DFT results

Task: estimate the rev-vdW-DF2//r²SCAN+rVV10 result for the etch step (*N)2SiF2 + Cl(g) → (*N)SiClF2 + *N• (Cl• breaking the Si-N back bond, from the Si side; once the site has reacted with 1 HF; the site also has a dative bond to *NH2) on β-Si₃N₄(0001) (θ_F = 6.0 nm⁻², θ_NH = 6.0 nm⁻²) (1.50 nm² surface cell) (remark: r2SCAN+rVV10 missed its lab check on barriers; any barrier to the etchant's arrival is left out; semilocal DFT tends to lower or remove radicals' barriers; the gas has taken charge in one state, which semilocal DFT tends to put too low; the saddle covers only a later part of the step; the saddle may be that of another motion).
Answer: intrinsic activation energy (relative to the adsorbed reactant) 0.45 eV and overall activation barrier (maximum energy increase from any state to a subsequent one) 0.45 eV

Task: estimate the r²SCAN+rVV10 result for the etch step (*O)SiF3 + Cl2(g) → *OCl + SiClF3(g) (Cl2 breaking the last Si-O back bond; once the site has reacted with 1 HF) on (0001) surface of α-quartz SiO₂ with 9.7 F per nm² (1.44 nm² surface cell) (remark: this method missed its lab check on barriers; a lower path may exist).
Answer: intrinsic activation energy (relative to the adsorbed reactant) 2.77 eV, saddle-point energy relative to the separated reactants 2.52 eV, reverse barrier from the adsorbed products 1.27 eV and E_a,overall (largest rise from any state to a later one, incl. desorption) 2.77 eV

Q: What does rev-vdW-DF2//r²SCAN+rVV10 give for the reaction NH3 → NH2* + H* (dissociative adsorption) on bare m-HfO₂(-111) (1.31 nm² supercell) (remark: r2SCAN+rVV10 missed its lab check on barriers)?
A: The E_a (from the adsorbed state) is 0.65 eV, the saddle-point energy relative to the reactant asymptote is -0.67 eV and the reverse barrier is -0.01 eV.

Q: What does RPBE//r²SCAN+rVV10 give for the etch step (*Si)GeF3 → *SiF + GeF2(g) (GeF2 leaving; once the site has reacted with 2 F2; Ge in place of the reacting Si atom) on (2×1)-reconstructed Si(100) carrying one F on every dimer atom (1.18 nm² surface cell) (remark: r2SCAN+rVV10 missed its lab check on barriers)?
A: The forward activation energy is 0.83 eV.

Task: estimate the HSE06-D3(BJ)//r²SCAN+rVV10 result for the etch step *NH2 + *NH → *N + NH3(g) (NH3 forming from NH2 and a neighbouring NH; once the site has reacted with 3 HBr) on pristine GaN(10-10) (0.99 nm² surface cell) (remark: not checked against measurements; the initial surface may have a lower form).
Answer: activation energy barrier 3.36 eV and reverse barrier from the adsorbed products 0.63 eV

Task: estimate the r²SCAN+rVV10 result for the ligand transfer F* + Sn(CH3)4 → CH3* + SnF(CH3)3, which hands CH3 to a top Zn atom (originally bonded to 4 F and 1 O) on fluorinated wurtzite ZnO(10-10) with 11.9 F/nm² (1.34 nm² surface cell) (remark: this method missed its lab check on barriers; the surface is metastable, as it has a lower form).
Answer: intrinsic activation energy (relative to the adsorbed reactant) 0.73 eV, saddle-point energy relative to the separated reactants 0.19 eV and reverse barrier from the adsorbed products 0.75 eV

Task: estimate the rev-vdW-DF2//r²SCAN+rVV10 result for the ligand transfer F* + TiCl4 → Cl* + TiFCl3, which hands Cl to a top Zr atom (originally bonded to 6 F) on β-ZrF₄(-111) slab (1.80 nm² surface cell) (remark: r2SCAN+rVV10 missed its lab check on barriers; a higher saddle may lie on the way).
Answer: intrinsic activation energy (relative to the adsorbed reactant) 0.27 eV, saddle-point energy relative to the separated reactants -0.06 eV, reverse barrier from the adsorbed products 0.23 eV and E_a,overall (largest rise from any state to a later one, incl. desorption) 0.42 eV

Q: What does HSE06-D3(BJ)//r²SCAN+rVV10 give for the etch step (*Ge)GeCl3 + HF(g) + H2O(g) → *GeH + GeCl3F(g) + H2O(g) (HF breaking the last Ge-Ge back bond, with H2O as the proton's relay) on H-terminated Ge(111) (one H per surface Ge atom) (1.25 nm² surface cell) (remark: r2SCAN+rVV10 missed its lab check on barriers)?
A: The energy barrier from the adsorbed reactants to the transition state is 2.71 eV, the saddle-point energy relative to the separated-reactant asymptote is 1.93 eV and the reverse barrier from the adsorbed products is 1.69 eV.

Task: estimate the ωB97M-V//r²SCAN+rVV10 result for the reaction Ga(CH3)3(g) → Ga(CH3)2* + CH3* (dissociative adsorption; Ga(CH3)2 goes to the Sb atom and CH3 to the In atom) at two bonded surface atoms (bare In and bare Sb) on bare InSb(110) (1.80 nm² surface cell) (remark: r2SCAN+rVV10 missed its lab check on barriers).
Answer: activation barrier from the adsorbed state 0.26 eV, ΔE_TS with reactants at infinite separation as reference -0.45 eV, reverse barrier 0.58 eV and effective energy barrier (largest climb from any state to any later state on the path) 0.26 eV

Q: What does RPBE//r²SCAN+rVV10 give for the reaction Ti(NMe2)3* → Ti(NMe2)2* + NMe2* (further dissociation; following Ti(NMe2)4 → Ti(NMe2)3* + NMe2*; the grafted Ti is bonded to three Al of the surface) on clean Al(111) (1.10 nm² surface cell) (remark: not checked against measurements; a structure isn't fully relaxed)?
A: The activation energy barrier (E_a) is 0.70 eV and the reverse barrier is 0.01 eV.

Q: What does HSE06-D3(BJ)//r²SCAN+rVV10 with a ωB97M-V cluster correction give for the etch step (*Ge)(*Si)(*SiH)GeH + HF(g) → (*Si)(*SiH)GeHF + *GeH (HF breaking the Ge-Ge back bond) on Si0.5Ge0.5(100)-(2×1), with one H on each dimer atom (at the Ge that starts bonded to H at 1.54, Si at 2.40, Si at 2.46 and Ge at 2.44 Å, whose 2.44 Å bond breaks, 1.22 nm² cell) (remark: r2SCAN+rVV10 missed its lab check on barriers; one random arrangement of the alloy)?
A: The energy barrier from the adsorbed reactants to the transition state is 1.94 eV, the saddle-point energy relative to the separated-reactant asymptote is 1.75 eV and the reverse barrier is 1.27 eV.

Task: estimate the ωB97M-V//r²SCAN+rVV10 result for the ligand transfer F* + SiCl4 → Cl* + SiFCl3, which hands Cl to a top Ga atom (originally bonded to 5 F; already with 2 Cl in place of as many F) on GaF3(01-12) at its fivefold site (2.01 nm² cell) (remark: r2SCAN+rVV10 missed its lab check on barriers; a higher saddle may lie on the way; other bonds change too).
Answer: activation energy from an intermediate 0.59 eV, saddle-point energy relative to the separated reactants -0.17 eV, reverse barrier from the adsorbed products 0.90 eV and E_a,overall (largest rise from any state to a later one, incl. desorption) 0.59 eV

Task: estimate the HSE06-D3(BJ)//r²SCAN+rVV10 result for the reaction SiH2Cl* + H* → SiH2* + HCl(g) (elimination from an adsorbed fragment; the group's Cl leaves with the other site's H) at two bonded surface atoms (Si-SiH2Cl and C-H) on 4H-SiC(11-20) (rest of the surface covered with H) (1.07 nm² supercell) (remark: not checked against measurements; the reference surface relaxed to a lower form).
Answer: reaction barrier 3.66 eV and reverse barrier from the adsorbed products 0.82 eV

Q: What does RPBE//r²SCAN+rVV10 give for the reaction O-H* + ZrCl4 → O-ZrCl3* + HCl (first ligand exchange) on chlorinated α-Al₂O₃(0001) bearing 5.1 nm⁻² terminal Cl and 5.1 nm⁻² bridging OH (1.37 nm² supercell) (remark: r2SCAN+rVV10 missed its lab check on barriers)?
A: The E_a (from the adsorbed state) is 2.96 eV, the saddle-point energy relative to the reactant asymptote is 3.88 eV and the reverse reaction barrier, measured from an intermediate is 0.49 eV.

Q: What does rev-vdW-DF2//r²SCAN+rVV10 give for the reaction C2H5* → H* + C2H4(g) (β-hydride elimination; the group's β H atom goes to a surface As atom that is bonded to its site) at two atoms of one trimer (As-C2H5 and bare As) on otherwise clean GaAs(111)B-2×2 (1.66 nm² surface cell) (remark: not checked against measurements; a higher saddle may lie on the way; other bonds change too; the forward barrier counts from a state in which a bond has already changed; the saddle covers only part of the step; the surface rearranged as it relaxed)?
A: The forward barrier from the beginning of the reaction path is 1.58 eV and the reverse barrier from the adsorbed products is 0.52 eV.

Task: estimate the r²SCAN+rVV10 result for the reaction S-S + NH3 → S-NH2 + H-S of one molecule with one S-S bond in GeS₂ in non-crystalline form (at one 2.05 Å bond picked for a low transition state and for a low product, with the attacked S bonded to 1 S and 1 Ge, and the leaving S to 1 S and 1 Ge at an angle of 104° to the bond) (remark: barely checked against measurements; a learned potential made the glass; other bonds change too; probably about 0.2 eV too low, to judge by coupled cluster on molecules; includes the molecule's move from another atom, where it may react more easily).
Answer: energy barrier relative to the most stable pre-reaction complex at the bond 2.01 eV

Task: estimate the r²SCAN+rVV10 result for the reaction PH3(g) → PH2* + H* (dissociative adsorption) at two atoms of one trimer (bare As and bare As) on InAs(111)B-2×2 free of foreign adsorbates (1.92 nm² surface cell) (remark: this method missed its lab check on barriers).
Answer: activation barrier from the adsorbed state 2.23 eV, ΔE_TS with reactants at infinite separation as reference 1.90 eV and effective energy barrier (largest climb from any state to any later state on the path) 2.23 eV

Task: estimate the RPBE//r²SCAN+rVV10 result for the ligand transfer Cl* + Hhfac → hfac* + HCl, which hands hfac to the added Co atom (originally bonded to 4 Cl) on CoCl₂(10-14) + 1 CoCl₂ unit (1.49 nm² surface cell) (remark: r2SCAN+rVV10 missed its lab check on barriers; a higher saddle may lie on the way).
Answer: intrinsic activation energy (relative to the adsorbed reactant) 0.29 eV, saddle-point energy relative to the separated reactants 0.48 eV, reverse barrier from the adsorbed products 0.19 eV and E_a,overall (largest rise from any state to a later one, incl. desorption) 0.48 eV

Q: What does RPBE//r²SCAN+rVV10 give for the reaction ZnEt2 → ZnEt* + Et* (dissociative adsorption) on bare monoclinic ZrO2(-111) (1.33 nm² cell) (remark: r2SCAN+rVV10 missed its lab check on barriers; a lower path may exist; the saddle may be that of another motion)?
A: The E_a (from the adsorbed state) is 0.38 eV, the saddle-point energy relative to the reactant asymptote is 0.91 eV, the reverse barrier is 0.07 eV and the overall E_a (max. rise from any state to a later state) is 0.91 eV.

Q: What does ωB97M-V//r²SCAN+rVV10 give for the reaction H2(g) + Cl* → H* + HCl(g) (exchange with a surface group; the molecule's H atom bonds to the surface group's Cl atom, and the rest of the molecule stays on the surface) at a surface In atom on otherwise unpassivated InP(110) surface (H bonded to a neighbouring P, A = 1.47 nm² per cell) (remark: not checked against measurements; the products lie above the transition state; the saddle covers only part of the step)?
A: The forward barrier from the beginning of the reaction path is 0.58 eV, the ΔE_TS with reactants at infinite separation as reference is 0.43 eV and the E_a,overall incl. desorption (largest energy increase from any state to a later one) is 1.36 eV.

Q: What does rev-vdW-DF2//r²SCAN+rVV10 give for the etch step *GeF2 + *O + HF(g) + HF(g) → *GeF2-F + *O-H + HF(g) (HF splitting its H-F bond over GeF2 and O, with a second HF as the proton's relay) on fluorinated rutile GeO₂(110) (5.6 nm⁻² terminal F, 5.6 nm⁻² bridging F) (Ge site with starting neighbours O 1.84, O 1.84, O 1.86, O 1.86, F 1.92, F 1.92 Å, cell area 1.07 nm²) (remark: not checked against measurements; sensitive to the slab's thickness)?
A: The energy barrier from the adsorbed reactants to the transition state is 1.93 eV and the saddle-point energy relative to the separated-reactant asymptote is 1.29 eV.

Q: What does ωB97M-V//r²SCAN+rVV10 give for the ligand transfer F* + Al(CH3)3 → CH3* + AlF(CH3)2, which hands CH3 to a top Hf atom (originally bonded to 6 F; already with 1 CH3 in place of as many F) on HfF₄(100) surface (1.52 nm² surface cell) (remark: r2SCAN+rVV10 missed its lab check on barriers; a higher saddle may lie on the way; a lower path may exist; the saddle may be that of another motion)?
A: The intrinsic activation energy (relative to the adsorbed reactant) is 0.48 eV, the saddle-point energy relative to the separated reactants is -0.68 eV and the reverse barrier from the adsorbed products is 0.80 eV.